DFT results

Within r2SCAN+D3, NbTeI3 [P2/c] is found to have a volume of 35.9 Å³ per atom.
Al2 Os1 P1 Th1 [No. 107] was studied in DFT-r2SCAN, where its volume equals 18.8 Å³ per atom.
Li2 Mn1 Ni1 O4 [No. 1] was studied in DFT-PBE, where its volume equals 8.6 Å³ per atom.
Na2WTcO6 [C2/m] was studied in r2SCAN+U, where its volume equals 11.3 Å³ per atom.